First-principles data

formula & space group & system & functional & result \\
\hline
ZrRuAl & #63 & - & r²SCAN & electron-phonon coupling constant λ 0.569; electrons' mean free path at 300 K 5.185 nm \\
TiAs$_2$S$_6$ & #146 & +1.5% biaxial strain in the (0001) plane, other dimensions held & HSE06+D3 & lowest optical phonon at the zone centre (negative if imaginary) 96.12 cm⁻¹ \\
CaBeSi$_2$N$_4$ & #82 & - & SevenNet-0 (machine-learned potential) & lowest optical phonon at the zone centre (negative if imaginary) -128.2 cm⁻¹ \\
MgAgSeSO$_6$ & #8 & - & rMS-RPBEl & density of states within about 0.4 eV of the Fermi level 0.236 states/eV per atom \\